diamond cubic Si, selenium-aluminum pair (Se$_{Si}$–Al$_{Si}$), charge 0, spin 1/2, about C3v symmetry, nucleus: Si with 4 Si at 2.36 Å, 3.7 Å from the atom with the most spin, mean of 6 alike by DFT-HSE06 (remark: probably depends on the cell's size; the isotropic part lacks core polarization) => weakest principal silicon-29 hyperfine coupling -15.2 MHz, intermediate-magnitude principal value of the ²⁹Si hyperfine tensor -16.2 MHz, ²⁹Si HF tensor principal value A$_{ii}$ (largest in magnitude) -18.2 MHz